Computed values

BiF₅N₂ (space group Immm, orthorhombic), under biaxial strain of +3% in the (100) plane | rev-vdW-DF2 | strain energy E_s: -0.734 meV per atom | mean in-plane normal stress in the tension-positive convention: 0.406 GPa